Computed values

Compound  Symmetry  Case  Theory  Result
MoRe2B  Cmcm  -  r2SCAN  B0 361 GPa
Fe2Co4NiAl3  R-3m  double counting: fixed, kelvin: 600  r²SCAN+DMFT at 600 K with a fixed double counting  magnetic-ion character at the poorer band edge in DMFT, set to 0 if gapless or if a wide band determines the gap 0.00 %
WMo2Ni3Pd3  Pbcm  neutral Ni vacancy  r2SCAN  vacancy-induced change in total magnetic moment 0.00 Bohr magnetons
KAcN2H2  Cm  -  DD-r²SCANH with spin-orbit coupling  calculated energy band gap 3.64 eV